Q: What does RPBE give for the Mo-site vacancy on the Si-terminated (101) surface of C11b MoSi2 (unreconstructed, termination with the lowest surface energy) (remark: the same calculation in r2SCAN missed its lab check on pure metals' adatoms; its lowest form is Si vacancy plus Si on Mo's site; a lower path may exist; may depend on the cell's size; may not be converged with the cell's size; uses lower magnetic states in which it wasn't relaxed; this ideal face wouldn't be stable in equilibrium)?
A: The Em (∥ [010]) is 2.40 eV, the Q∥ (E_f + Em) for diffusion parallel to [010], stoichiometric crystal at 300 °C is 3.00 eV, the barrier height for diffusion in the [010] direction (lowest metastable state on the path taken as zero) is 2.36 eV, the saddle-point energy Esp for jumps parallel to [010], measured from the unreconstructed defect is 2.06 eV, the diffusion barrier Em perpendicular to [010] is 3.65 eV and the Q⊥ (E_f + Em) for diffusion perpendicular to [010], stoichiometric crystal at 300 °C is 4.25 eV.

Task: estimate the RPBE on r²SCAN geometries result for interstitial aluminum diffusion in dipalladium silicide (Pd2Si) (P-62m, no. 189) (remark: not checked against measurements; a lower path may be missing).
Answer: Em along [001] 3.08 eV, upper-bound activation energy for migration in three dimensions 3.32 eV and formation energy of the highest transition state for Al migration, referenced to bulk Al 2.34 eV

Task: estimate the RPBE result for V(W)-mediated Mo(W) diffusion in bcc wolfram (path: the lowest for long-range travel).
Answer: activation barrier for hopping 1.68 eV

Task: estimate the RPBE on r²SCAN geometries result for vacancy-mediated germanium diffusion in Ni2Al3 (P-3m1, no. 164) (Ge substituting for Ni together with an Ni vacancy as the initial state, whose lowest-energy solute-vacancy complex places Ge on an Al site) (remark: not checked against measurements; an upper bound; activation energies built on it missed their lab check).
Answer: Em in the (001) plane 2.57 eV, upper-bound activation energy for migration in three dimensions 2.81 eV and energy of the highest solute–vacancy exchange transition state above the lowest-energy solute–vacancy pair 1.74 eV

Task: estimate the HSE06 hybrid DFT result for interstitial germanium diffusion in calcium difluoride (CaF2) (Fm-3m, no. 225) (path: the lowest for long-range travel, charge 0) (remark: not checked against measurements).
Answer: activation barrier for hopping 0.92 eV, volume of migration, defined as +∂Em/∂p 0.0 Å^3, lowest slope of migration energy vs. tensile biaxial strain in the (001) plane among hop orientations -78 meV/%, highest slope of migration energy vs. tensile biaxial strain in the (001) plane among hop orientations 63 meV/%, (∂Em/∂ε)_min over orientations, uniaxial stress along [110], tension positive -104 meV/% and maximum strain derivative of the migration barrier over orientations, uniaxial stress along [110] (tensile strain positive) 64 meV/%

Q: What does optB86b-vdW on r²SCAN geometries give for interstitial copper diffusion in nickel disilicide (NiSi2) (Fm-3m, no. 225) (remark: not checked against measurements)?
A: The migration energy for three-dimensional diffusion is 1.20 eV and the formation energy of the highest transition state for Cu migration, referenced to bulk Cu is 3.33 eV.

Task: estimate the r2SCAN meta-GGA result for vacancy-mediated magnesium diffusion in hafnium monocarbide (HfC) (Fm-3m, no. 225) (Hf-site substitutional–vacancy pair, vacancy also on the Hf site) (remark: not checked against measurements; a lower path may be missing; activation energies built on it missed their lab check).
Answer: migration energy for three-dimensional diffusion 5.04 eV and energy of the highest solute–vacancy exchange transition state above the lowest-energy solute–vacancy pair 2.55 eV

Task: estimate the RPBE on r²SCAN geometries result for K migration by the vacancy mechanism in Ru2Al3 (I4/mmm) (on Ru's site, paired with a vacancy of Ru) (remark: not checked against measurements; activation energies built on it missed their lab check).
Answer: Em in the (001) plane 3.98 eV, upper-bound activation energy for migration in three dimensions 7.80 eV and energy of the highest solute–vacancy exchange transition state above the lowest-energy solute–vacancy pair 3.98 eV